Calculated properties

Crystal	Symmetry	Case	Theory	Remark	Result
SnGaZr4C2	#187	-	HSE03	-	mean atomic volume 17 Å³/atom
GaInSc2N4	#156	-	DFT-r2SCAN	-	a-axis lattice constant 3.464 Å; unit-cell edge length c 10.77 Å; mass density 4.903 g/cc; average distance from each atom to its closest neighbor 2.055 Å; shortest bond length from In to its first coordination sphere 2.131 Å; maximum distance from In to its first-shell neighbors 2.211 Å
lithium hydrosulfide	#40	-	DFT-r2SCAN	without LO-TO splitting	ω_max(Γ) 2659 cm-1
ZnFr2F5	#123	-1% uniaxial strain along [110]	DFT-HSE06	doubtful: the average over energy may be far from the value at the Fermi level itself, and can even change the other way	density of states within about 0.2 eV of the Fermi energy 0.692 states/eV per atom
Ru2YSiP	#107	-	HISS	-	lowest ω_opt(Γ) (< 0 if imaginary) 152.5 cm-1
MgMnC2O6	#148	-	DFT-PBEsol	-	magnetization M 0.5 μ_B/atom
VTi2Si3	#38	-0.8% biaxial strain in the (100) plane	TPSS	-	density of states within about 0.2 eV of the Fermi energy 0.601 states/eV per atom
Ca2SiGeO6	#225	-	AM05	doubtful: the cell and its end members may not have kept one structure	energy relative to the composition-weighted average of CaSiO3 and CaGeO3 in their Pm-3m forms 1.687 meV/atom
ScIn2BiTe6	#8	-	rVV10	-	enthalpy of formation -0.4 eV/atom
ordered Cd0.5Mg0.5S	#31	+2.4% uniaxial strain along [001]	r2SCAN+D3(BJ)-ATM	-	E_strain 1.275 meV/atom; uniaxial stress (tension positive) 0.752 GPa
ordered InP0.2Sb0.8	#160	-3% biaxial strain in the (0001) plane	DFT-HSE06	-	density of states within about 0.2 eV of the Fermi energy 0.027 states/eV per atom; E_strain 19.54 meV/atom; average of the two in-plane principal stresses (tension taken as positive) -3.272 GPa
VKBr5Cl	#44	-	SCAN	doubtful: it includes the strain energy of another functional's geometry	energy relative to the composition-weighted average of KVCl6 and KVBr6 in their F-43m forms -5.892 meV/atom
Pt3Al	P-6m2	on the lattice of Au3Al	SCAN	doubtful	Fermi-surface average of v_F 4.519 10⁵ m/s
Zn2CuPd	#123	-	PET-OMAD-S (machine-learned potential)	doubtful: it relaxed to a cell whose proportions differ from the given one's by over 8%	shear modulus (VRH average) 29.28 GPa; Young's modulus (Voigt–Reuss–Hill average) 81.98 GPa; C11 156.7 GPa; C12 126.9 GPa; C13 136.6 GPa; C33 134.9 GPa
ZrScMg	#129	-	DFT-HSE06	-	mean atomic volume 24 Å³/atom
CuGeBi	#216	-	DFT-r2SCAN	without LO-TO splitting	ω_max(Γ) 122 cm-1
PtNi2Si4	R-3m	at 3 GPa	OFR2	-	density of states within about 0.2 eV of the Fermi energy 0.266 states/eV per atom
Au2EuSrP2	#44	-	DFT-PBEsol	-	enthalpy of formation -1.0 eV/atom
Sn2Pd2Ba	#12	+2.4% uniaxial strain along [100]	MACE-MPA-0 (machine-learned potential)	without LO-TO splitting	ω_max(Γ) 163 cm-1
In2Ag2MgSr	#164	+1.5% shear strain between [1-100] and [0001]	LDA (VWN)	-	density of states within about 0.2 eV of the Fermi energy 0.429 states/eV per atom
RhLa2	#166	-	optB88-vdW	-	density of states within about 0.2 eV of the Fermi energy 1.088 states/eV per atom; Fermi-surface average of v_F 3.456 10⁵ m/s
Au2AsPO8	#5	+3.6% uniaxial strain along [010]	DFT (LDA)	-	calculated electronic band gap 1.8 eV
Ag2CaS2	#141	on the lattice of SrAg2S2	DFT-PBEsol	-	calculated electronic band gap 1.9 eV
LiPtGa	P63/mmc	-	DFT-r2SCAN	-	density of states within about 0.2 eV of the Fermi energy 0.297 states/eV per atom